Calculated properties

[transition-state theory on r2SCAN+rVV10] clean TiN(100) surface, MoCl5 adsorbed on a full inhibitor layer of isopropanol (bound by iPrOH → C3H7O* + ½ H2; 5.0 per nm²), less one molecule per cell,, 1.78 nm² cell, gas at 10 Pa (remark: not checked against measurements; with estimated vibrations): log10(equilibrium coverage) of the molecularly adsorbed species at 400 °C, as a fraction of sites and with reactions neglected = 0.0
[transition-state theory on optB88-vdW//r2SCAN+rVV10] clean W(110) surface, reaction [C4H10Si]H* + HfCl4 → [C4H10Si]HfCl3* + HCl at a full inhibitor layer of butylsilane (bound by SiH3(nBu) → SiC4H11* + ½ H2; 4.7 per nm²), less one molecule per cell,, 1.48 nm² cell, gas at 10 Pa (remark: not checked against measurements; from a constrained structure, not a true saddle; the reference layer relaxed to a lower form; the top may be a constrained point on the way into the layer; with estimated vibrations): Arrhenius activation energy for reaction from the adsorbed state (250 °C) = 0.57 eV, log10 of the rate constant from the adsorbed state in s⁻¹ at 250 °C = 6.1, log10 of the reactive uptake coefficient at 250 °C = -3.4
[transition-state theory on optB88-vdW//r2SCAN+rVV10] clean NiAl(110) surface, reaction MoOCl4 → MoCl4* + O*, 0.92 nm² cell, gas at 10 Pa (remark: r2SCAN+rVV10 missed its lab check on sticking probabilities; a higher saddle may lie on the way): Arrhenius activation energy for reaction from the adsorbed state (250 °C) = 0.43 eV, log10 of the rate constant from the adsorbed state in s⁻¹ at 250 °C = 8.3, log kb (base 10, backward reaction, s⁻¹) at 250 °C = 6.9, base-10 logarithm of the per-site forward rate in s⁻¹ at 250 °C, assuming no reverse reaction = 4.2
[transition-state theory on optB88-vdW//r2SCAN+rVV10] a-TiO2 (4.1 OH nm⁻²) bearing O-Ru(cymene)(chd·H)* from O-H* + Ru(cymene)(chd) → O-Ru(cymene)(chd·H)*, reaction Ru(cymene)(chd·H)* + H2 → Ru(chd·H)(H2)* + cymene (with the co-reactant's H-H bond parted), 1.46 nm² cell, gas at 10 Pa (remark: not checked against measurements; a lower path may exist; an approximate top, which may be no true saddle; one patch of a glass that a learned potential made; with estimated vibrations): log10 of the rate constant from the adsorbed state in s⁻¹ at 250 °C = -4.0
[rev-vdW-DF2//r2SCAN+rVV10] wurtzite CoO(0001) with 5.7 bridging OH per nm² (a model of native cobalt oxide), full inhibitor layer of trimethoxy(propyl)silane (bound by Si(nPr)(OMe)3 + H* → SiC5H13O2* + CH4O), 1.40 nm² cell, 2.8 molecules per nm² (remark: r2SCAN+rVV10 missed its lab check on layers' densities and losses; this method nearly closes the oxide's gap): mean reaction energy per molecule = -0.79 eV
[rev-vdW-DF2//r2SCAN+rVV10] amorphous HfO2 with 6.7 OH/nm², reaction C6H15OSi* + H2O → C6H16OSi + OH* at a full inhibitor layer of butyl(dimethylamino)dimethylsilane (bound by SiMe2(nBu)(NMe2) + H* → SiC6H15* + C2H7N; 2.5 per nm²), 1.19 nm² cell (remark: r2SCAN+rVV10 missed its lab check on layers' densities and losses; one patch of a glass that a learned potential made; other bonds change too): reaction energy from the separated reactants to the adsorbed products = -0.43 eV, reaction energy including product desorption, relative to the separated reactants = 0.56 eV, desorption energy of the gaseous by-product = 0.99 eV
[transition-state theory on optB88-vdW//r2SCAN+rVV10] amorphous Si3N4 with 4.3 NH2 and 4.3 NH per 100 Å² of surface, reaction N-H* + Cu(hfac)2 → N-Cu(hfac)* + Hhfac (Cu(hfac)2 = bis(hexafluoroacetylacetonato)copper), 2.33 nm² cell, gas at 10 Pa (remark: r2SCAN+rVV10 missed its lab check on sticking probabilities; a lower, reacted state exists; an unconfirmed saddle; its edge-sharing tetrahedra may be unusually reactive; one patch of a glass that a learned potential made; the saddle may be that of another motion; the slab has a lower form; with estimated vibrations): Arrhenius activation energy for reaction from the adsorbed state (250 °C) = 1.19 eV, log10 of the rate constant from the adsorbed state in s⁻¹ at 250 °C = 1.2, log kb (base 10, backward reaction, s⁻¹) at 250 °C = 8.9, log10 of the reactive uptake coefficient at 250 °C = -1.0
[transition-state theory on optB88-vdW//r2SCAN+rVV10] clean c-TaN(100), distorted, reaction HfCp2Cl2 → Hf(C5H5)Cl2* + C5H5* (HfCp2Cl2 = dichlorobis(cyclopentadienyl)hafnium), 1.54 nm² cell, gas at 10 Pa (remark: r2SCAN+rVV10 missed its lab check on sticking probabilities; a higher saddle may lie on the way; a structure isn't fully relaxed; its electronic state is in doubt; the ideal slab's distortion is peculiar to this cell; the saddle covers only part of the step; with estimated vibrations): log10 of the rate constant from the adsorbed state in s⁻¹ at 250 °C = 9.3